Q: What does the study of a defect in HSE06 (with r²SCAN's lattice and size correction) give for a Ni_Ge center in ZnAl2GeN4 (I-42m)?
A: The defect's donor level by HSE06, below the conduction-band bottom is 3.61 eV, the defect's acceptor level by HSE06, above the valence-band top is 1.26 eV and the defect's deepest level by HSE06, from the nearer band edge is 1.26 eV.

Q: What does r²SCAN, against HSE06's band edges give for a F_i center in kyanite (Al2SiO5)?
A: The defect's donor level, below the conduction-band bottom is 5.37 eV, the defect's acceptor level, above the valence-band top is 2.33 eV and the defect's deepest level, from the nearer band edge is 2.33 eV.

Task: estimate the r²SCAN, with a core hole result for Hf2Te11 (C2/m) (element: Te).
Answer: mean Te 3d5/2 binding energy with a core hole 572.38 eV and range of the Te 3d5/2 binding energies over the sites 0.50 eV

Q: What does r²SCAN+rVV10 give for CaO2 (Pnnm)?
A: The net magnetic moment is 0.00 μB per atom.